Calculated properties

Within r2SCAN on r2SCAN+rVV10 geometries, a C atom (in CH3; bonded to 3 H, and to Si of the surface) of reacted AlMe2Cl (split into CH3Al (on N), CH3 (on Si) and Cl (on Si)) on pristine (10-10) facet of β-phase Si3N4 (surface coverage 0.76 nm⁻²) (remark: other products may be lower) is found to have a Bader effective charge of carbon in the ground state of -0.81 e, a Q_Bader of C (final state, incl. core-hole charge) of -1.44 e and a Bader electrons gained by the adsorbate upon core-hole creation (overestimates the charge transfer) of 0.22.

an isolated pair of neutral S and V atoms (lowest electronic state found, head-on collision, by centre-of-mass energy) was studied in scalar-relativistic r2SCAN (remark: not checked against measurements), where its distance of closest approach at 300 eV equals 0.697 Å, its distance of closest approach at 1000 eV equals 0.4602 Å and its distance of closest approach at 3000 eV equals 0.3018 Å.

single Re atom on freestanding monolayer h-BN with a tetravacancy (one N and its three nearest neighbours missing) was studied in RPBE on r2SCAN+rVV10 geometries (remark: the same calculation in r2SCAN+rVV10 missed its lab check), where its energy at the global minimum site vs. adatom on the pristine sheet equals -8.43 eV.

Within RPBE on rescaled r2SCAN geometries, a suspended 1.34 nm diameter [110]-oriented nanowire of Nb (No. 229) (periodic cell containing 36 atoms) (remark: functionals differ widely on its moments) is found to have a g(EF), electronic density of states per atom at the Fermi level of 1.51 states/(eV atom).

Within HSE06-D3(BJ)//r2SCAN+rVV10, the reaction O-H* + Ru(cymene)(chd) → O-Ru(chd)(cymene·H)* (Ru(cymene)(chd) = (1,3-cyclohexadiene)(p-cymene)ruthenium) at a full inhibitor layer of (dimethylamino)trimethylsilane (bound by SiMe3(NMe2) + H* → SiC3H9* + C2H7N; 0.7 per nm²) on methylated amorphous SiO2 with 2.8 Si-CH3/nm² and 1.4 OH/nm² (model of SiOCH) (cell footprint 1.45 nm²) (remark: not checked against measurements; an unconfirmed saddle; one patch of a glass that a learned potential made; the slab may have a lower form) is found to have a transition-state energy referenced to the reactants at infinite separation of 1.53 eV, an activation barrier from the adsorbed state of 2.43 eV and a shift of the transition-state energy by the inhibitor, inhibited less uninhibited surface, each at its best site of 0.69 eV.

Within rev-vdW-DF2, the band of the Cu-S stretch of S bonded to C and two Cu (mixed with the skeletal bend at S bonded to C and two Cu; skeletal bend at CH2 bonded to C and S; one mode per cell) at the reacting site after the step EtSH → SEt* + H* (EtSH dissociates at a bond to H) on bare Cu(111) (0.9 nm² cell) (remark: the product may have lower forms) is found to have a mean bond length ⟨r⟩ of the stretching bonds of 2.265 Å.

Within r2SCAN, interstitial N (N_i) in indium gallium zinc oxide InGaZnO4 (No. 10) (cation-ordered structure, total magnetic moment 0 μB for q = +3 and 1 μB for q = +2) (remark: an unsure charge correction; this method missed its lab check) is found to have a (3+/2+) thermodynamic transition level above the valence band edge of 0.02 eV and a (3+/2+) thermodynamic transition level below the conduction band edge of 1.78 eV.

An In atom (neighbours O at 2.09, 2.10, 2.12, 2.19, 2.30 and 2.30 Å; nearest metal Zn at 3.03 Å; 2.33 Å from the defect) at interstitial H (charge +1; as a hydroxyl; nearest metals In at 2.3 Å, Zn at 2.5 Å, In at 2.6 Å, Zn at 3.0 Å and In at 3.1 Å) in amorphous 2:1:3 indium-gallium-zinc oxide was studied in HSE06 ΔSCF on r2SCAN geometries (remark: not checked against measurements; a learned potential made the glass; without the cell's charged background, about 0.2 eV higher per unit of positive charge), where its In 3d core-level binding energy shift relative to the In average in the defect-free film equals -0.50 eV.

Within optB88-vdW//rev-vdW-DF2, SiH2CH3/Ru(0001) (remark: the same calculation in rev-vdW-DF2 missed its lab check; a bond is so stretched that an adsorbate may be little more than its pieces) is found to have an energy of formation from CH4(g), SiH4(g) and H2(g) of -2.31 eV.

the gas-phase reaction MoI4 + SiH4 → MoHI3 + SiH3I was studied in transition-state theory on ωB97M-V//PBE0-D3(BJ) (remark: not checked against measurements; oxidative addition wasn't searched), where its log10 of the effective first-order rate constant in s⁻¹ for 100 Pa of coreactant at 200 °C equals -6.6, its log10 of the effective first-order rate constant in s⁻¹ for 100 Pa of coreactant at 300 °C equals -4.9 and its log10 of the effective first-order rate constant in s⁻¹ for 100 Pa of coreactant at 400 °C equals -3.7.

An unsupported (100) film with a thickness of 1.11 nm, made of W (No. 229) ([001] transport, 7 ML slab, 300 K) was studied in PBEsol + non-self-consistent spin-orbit coupling on rescaled r2SCAN geometries (remark: not checked against measurements; the relaxation wasn't fully converged; functionals differ widely on its moments), where its G_ball/W equals 9.55 G₀/nm, its specific ballistic conductance Gb/A equals 0.670 ×10¹⁵ S/m², its (G_bal/A)/(G_bal/A)_bulk equals 0.752 and its conductivity relative to bulk at the same constant relaxation time equals 0.341.

The etch step (*Si)SiCl3 → *SiCl + SiCl2(g) (SiCl2 leaving; once the site has reacted with 2 HCl) on H-terminated Si(111) with one H per top-layer Si atom (simulation cell with a 1.15 nm² cross-section parallel to the surface) was studied in r2SCAN+rVV10 (remark: this method missed its lab check on desorption), where its ΔEr for forming the separated products equals 1.82 eV and its product desorption energy equals 0.34 eV.

Within r2SCAN, Cl substituting for Si at the coincidence interface of C54 TiSi2(001) with Ru(0001) (one solute per 0.79 nm² of interface, 1:3 commensurate surface cells, twist angle 29.9°, in-plane strains of 2% and 1.4% in Ru, axes chosen so that a < b < c) (remark: not checked against measurements; an idealized interface, with no sites tried inside the Ru) is found to have a segregation energy at the most stable site, relative to a substitutional site in bulk TiSi2 (negative = favorable segregation) of -0.29 eV.

Within r2SCAN+rVV10, a 3-atom Ni cluster on the bare m-HfO2(-111) surface (most favorable lying-down configuration) is found to have a minimum intra-cluster Ni-Ni bond length of 2.35 Å, a shortest distance to a surface O atom of 1.95 Å, a Q_Bader of the cluster of 0.30 e, a ms of the cluster (Hirshfeld, net) of 2.1 μ_B and an energy to detach the cluster from the support with its shape held frozen (positive if bound) of 5.13 eV.

Within transition-state theory on r2SCAN+rVV10 (no better than guessing on published processes), the initial uptake of bis(ethylcyclopentadienyl)ruthenium after the inhibitor pyridine (100 Pa; a full layer wherever it stays) on bare Mo(110) versus methylated amorphous SiO2 (a model of SiOCH), with 2.8 Si-CH3 and 1.4 OH per nm² (precursor at 10 Pa) (remark: this method missed its lab check on sticking probabilities; first steps on ideal surfaces, not a film's selectivity; one patch of a glass that a learned potential made; the slab may have a lower form; this approach missed its lab check on selectivity; uptake on Mo(110) may be too high; uptake on SiOCH may be too high) is found to have a decadic logarithm of the uptake rate ratio r(Mo(110))/r(SiOCH) at 250 °C of 3.6 and a decadic logarithm of the uptake rate ratio r(Mo(110))/r(SiOCH) at 350 °C of 2.1.

Interstitial O (O_i) in Al3Sc intermetallic (No. 221) (ground-state configuration, O adjacent to 3 Al and 1 Sc, O2 gas as the O reservoir) was studied in r2SCAN (remark: not checked against measurements), where its heat of solution without zero-point correction equals -3.07 eV and its ZPE-corrected solution energy equals -3.03 eV.

oxygen vacancy near the a-HfO2/a-In3GaZn2O8 interface (with the Fermi level at the a-In3GaZn2O8 VBM and O2 molecules as reference state, 2.9 Å into a-In3GaZn2O8 from interface 1, bonds to 2 gallium and 2 indium) was studied in HISS (remark: one site in one model; a charge may be bound only by the small cell; not checked against measurements), where its formation energy for a defect charge of +1 equals 1.03 eV.

the transition state in the aqueous cleavage of the Ge-H bond of GeH(GeH3)2-H (a cluster model of germanium) by two HF (3 further explicit waters, etchant at 1 mol/L, its parts already together, direct path with no adduct; at this point: Ge-F forms, Ge-H breaks and 4 H transfers) was studied in B3LYP-D4/C-PCM, where its Ge–H distance to the leaving group equals 1.800 Å, its unsigned wavenumber of the imaginary mode equals 742 cm⁻¹, its incipient Ge–F bond length equals 2.195 Å and its bond angle between the attacking and departing groups equals 174 °.

the reaction ClO2F(g) → ClOF(g) + O(g) was studied in CCSD(T)//ωB97X-D3(BJ) (remark: not checked against measurements), where its dissociation energy at 0 K equals 2.99 eV.

Within ωB97X-D3(BJ), gaseous [AlBr3]2 (name: aluminium tribromide dimer) is found to have a per-atom Al Hirshfeld charge of 0.33 e, a min. signed Hirshfeld charge on one Br atom of -0.17 e and a most positive Hirshfeld charge on a single Br atom of 0.01 e.

Mo(C6H6)(CO)2* dissociation into Mo(CO)2* and C6H6* on Mo(110) was studied in rev-vdW-DF2 (remark: a much lower path may exist; DFT didn't follow the whole path), where its breaking Mo-C bond distance at the TS equals 3.48 Å, its rigid-slab imaginary frequency at the first-order saddle point, given as a positive number equals 102 cm⁻¹, its q_ads(TS), net Bader charge equals -3.05 e and its ΔZPE‡ (forward) equals -0.17 eV.

an extra Li atom in amorphous silicon oxycarbide with 9% C and no H (charge +1, Fermi level at mid-gap, mean over cells' lowest sites) was studied in HSE06 on r2SCAN geometries (remark: not checked against measurements; the glass is a bond-switching model), where its solution energy relative to a free Li atom equals -3.36 eV.

A Mo-on-C substitution (MoC) in 4H-SiC (4H polytype, hexagonal C site, charge state +2, Mo relaxed off-center, resembling a vacancy-interstitial pair, free-carrier scattering neglected, defect concentration 1×10²⁰ cm⁻³, directionally averaged) was studied in PBEsol (partly with r2SCAN force constants) + T-matrix and Boltzmann transport (remark: the same calculation in r2SCAN missed its lab check on dopants that give free carriers; from a small supercell, whose images affect the defect strongly), where its LTC at 300 K with the defect modelled solely by its mass difference ΔM equals 165 W m-1 K-1.

Within LC-ωPBE-D3(BJ)/SMD//B3LYP-D4 with no outer waters and a literature proton hydration energy, the aqueous equilibrium [Zr(OH)2(H2O)6]²⁺ ⇌ [Zr(OH)3(H2O)3]⁺ + 2 H2O + H⁺ (remark: the same calculation in ωB97M-V/SMD missed its lab check; the method's mean absolute error on like measurements is 4.1 log units) is found to have a pKa value at 25 °C of -4.6.